First-principles data

Fe5Mn3 in I4/mmm was studied in PBEsol, where its magnetic moment per atom equals 1.6 μB per atom.

Ag3BiSe4 in I-42m (-1.2% biaxial strain in the (001) plane) was studied in r2SCAN, where its volume per atom equals 28 Å³ per atom.

A free-standing 2D crystal of CrPS4 was studied in LDA, where its maximum local spin moment equals 3.077 μB.

CuF5Zn in C2/m (using the CuHgF5 cell parameters) was studied in PBEsol, where its magnetic moment per atom equals 0.1 μB per atom.